| compound | space group | system | method | remark | result |
|---|---|---|---|---|---|
| Cu2MgSiTe4 | I-42m, tetragonal | - | PBEsol | - | volume 27.2 Å³ per atom |
| Gd2BiO2 | I4/mmm | - | LDA | - | density of states within about 0.2 eV of the Fermi level 0.147 states/eV per atom; spin polarisation near the Fermi level -14.49 %; largest spin moment on one atom 6.856 μB |
| Ag2PbBr4 (silver lead bromide) | C2/m, monoclinic | +1.5% biaxial strain parallel to (010), zero out-of-plane strain | r2SCAN | doubtful: it relaxed to a cell whose proportions differ from the given one's by over 8% | lowest optical phonon at the zone centre (negative if imaginary) 15.67 cm⁻¹ |
| AgTlGeF6 | P312, trigonal | - | SevenNet-0 (machine-learned potential) | - | formation energy -2.03 eV per atom |